First-principles data

crystal, symmetry, system, functional, remark, result
InTe2Y, No. 166, -, r2SCAN, -, crystallographic density D_x 5.59 g/cc; ΔE vs. competing phases 22 meV/atom; cohesive energy 3.92 eV/atom
CeCo2P2, No. 139, (103) face, RPBE, -, H adsorption energy (RPBE) 0.13 eV; N adsorption energy (RPBE) -0.45 eV; RPBE adsorption energy difference E_ads(H) − E_ads(N) 0.58 eV
Cs15O4Te3, No. 194, -, r2SCAN+rVV10, -, volume per atom 47 Å3/atom
roquesite (copper indium disulfide), -, -, r2SCAN+rVV10, -, ⟨γ⟩_Wulff 0.69 J/m2; relative area of the most exposed facet family in the Wulff construction 40 %; particle flatness (Wulff model) 1; elongation of the equilibrium crystal shape 1.19; Wadell sphericity of the Wulff polyhedron 0.93; E_form (5 nm NP) -0.522 eV/atom
AlReSi4W4, No. 129, -, r2SCAN, -, shear elastic modulus 171 GPa; Young's modulus 418 GPa
Cu2O17Ti8, No. 2, -, r2SCAN+U, -, crystallographic density D_x 3.59 g/cc; ΔE vs. competing phases 83 meV/atom
Au2HfMgO4, No. 10, -, r2SCAN, -, net spin moment 0.0 μB per atom
CoRh4Ge2, P4/mmm, -, r2SCAN, -, bulk elastic modulus 209 GPa
As5Nb8Si11, No. 38, -, r2SCAN, -, net spin moment 0.0 μB per atom
Cu6Ga6Se7Te5, No. 1, (201) face, r2SCAN+rVV10, -, E_surf 0.6 J/m2
Ag2O4V, No. 166, (11-20) face, r2SCAN, perhaps lowered by a distortion, E_surf 0.5 J/m2
FRhS, No. 131, -, r2SCAN, -, formation energy per atom -1.1 eV/atom
In2N9W6, No. 189, -, r2SCAN, -, computed E_gap 0.0 eV
CoNi3Pt2, No. 2, -, r2SCAN, -, maximum local moment m_max 2.13 Bohr magnetons; magnetic polarization J 0.79 T; magnitude of the spin polarisation P at the Fermi energy 60 %; min(E_non-FM) − E_FM 37 meV per magnetic atom
Ba2Ni2GeP, Cmc21, (100) surface, RPBE, -, H adsorption energy (RPBE) -0.05 eV
B2BaC2, No. 127, -, PBEsol, -, formation energy per atom -0.2 eV/atom
N5Tb4Zr2, No. 12, isolated O solute atom, r2SCAN, -, E_sol(O_N) -6.21 eV; heat of solution of oxygen on the nitrogen sublattice at the solubility limit 0.71 eV; volume change per O atom substituting for N -1.0 Å3
PPdRh, No. 62, (201) face, r2SCAN, -, E_surf 1.5 J/m2
Mg5InAl9Te20, I-4, (130) surface, r2SCAN+rVV10, may be polar, E_surf 0.6 J/m2
BeH2SiSr2, No. 194, -, r2SCAN+rVV10, -, formation energy per atom -0.5 eV/atom
As4Ge5, No. 12, -, HSE06, -, computed minimum direct energy gap 1.97 eV; computed band gap including spin-orbit coupling 1.89 eV
AcAsS, No. 62, -, r2SCAN+rVV10, -, crystallographic density D_x 7.03 g/cc; ΔE vs. competing phases -93 meV/atom; cohesive energy 5.25 eV/atom
Nb7Ta6Te26, No. 167, -, r2SCAN+D4, -, crystallographic density D_x 7.39 g/cc; DOS at E_F 0.228 per eV per atom
Hf3NiS6, No. 62, "neutral sulfur vacancy, μ_S at the S-rich limit", r2SCAN, -, defect formation energy 4.2 eV
Ca3Cu4N4Sr, No. 44, -, r2SCAN, -, net spin moment 0.0 μB per atom
Mo6PrSe8 Chevrel phase, -, (11-20) face, r2SCAN, -, "r2SCAN E_ads(CH4, molecular) -0.21 eV"
Cu5NO5, No. 2, -, r2SCAN+U+rVV10, -, bulk elastic modulus 67 GPa
In2Pt6Ti, No. 164, -, r2SCAN, -, formation energy per atom -0.7 eV/atom
AsCuGeTe, No. 12, -, r2SCAN, -, formation energy per atom 0.0 eV/atom
Cu3In3Ni2Pd4, No. 2, -, r2SCAN, -, crystallographic density D_x 10.28 g/cc; ΔE vs. competing phases 62 meV/atom; cohesive energy 3.99 eV/atom; DOS at E_F 0.23 per eV per atom
gallium(III) arsenate, No. 13, -, r2SCAN+rVV10, -, shear elastic modulus 125 GPa; Young's modulus 320 GPa
AsCaCoO5, No. 15, -, r2SCAN, -, crystallographic density D_x 4.46 g/cc; ΔE vs. competing phases 31 meV/atom; cohesive energy 4.93 eV/atom